Simulation summary

1. Li2CaTiO4 (I-42m): DFT-r2SCAN Bader partial charge averaged over Li sites 0.89 e, Bader partial charge averaged over Ca sites 1.59 e, Bader partial charge averaged over Ti sites 2.20 e, Bader partial charge averaged over O sites -1.39 e
2. CuLi3Se2 (Ibam): DFT-r2SCAN calculated Eg^dir 2.33 eV
3. Ga2Ni9Ge (P4/mmm): DFT-r2SCAN colour parameter L* 86, CIELAB red-green coordinate a* -4, b* value 6, colour coordinate C* (CIELAB) 7
4. Zn7S2O18H10 (P-1): DFT-r2SCAN me* (15° from [100]) 0.42 m_0, effective mass of electrons at an angle of 14° to [01−1] 0.44 m_0, effective mass of electrons at an angle of 17° to [1−1−1] 0.49 m_0
5. Zn8CaBa3 (P3m1): DFT-r2SCAN spectral extent of optical hyperbolicity 0.00 eV, mean imaginary part of the interband dielectric function from 800 to 2500 nm 43
6. Al3ZnPd2 (P4/mmm): DFT-r2SCAN 4d-projected electron count per Pd site in the occupied bands 9.4, occupied Pd 4d band center relative to the Fermi level -4.36 eV, 3d-projected electron count per Zn site in the occupied bands 9.9, occupied Zn 3d band center relative to the Fermi level -8.34 eV, 3p-projected electron count per Al site in the occupied bands 2.4, occupied Al 3p band center relative to the Fermi level -4.53 eV
7. CdSrK2F6 (P21/c): DFT-r2SCAN m*_DOS (electrons) 0.58 m_0, effective conduction band density of states (300 K) 1.1e+19 per cm³, spacing of the two lowest CBs 1.28 eV, mh 3.4 m_0, hole DOS effective mass 13 m_0, effective DOS Nv (T = 300 K) 1.2e+21 per cm³
8. K2TiSi6O15 (P-1): DFT-r2SCAN elastic stiffness constant C44 42.8 GPa, elastic stiffness constant C55 28.2 GPa, elastic stiffness constant C66 69.3 GPa, elastic stiffness constant C14 8.5 GPa, elastic stiffness constant C15 -1.2 GPa, elastic stiffness constant C16 -18.5 GPa